First-principles data

Crystal, Space group, Theory, Calculated Eg (with SOC) [eV]
rubidium potassium silver fluoride Rb4K3AgF8, R-3m, HSE, 5.25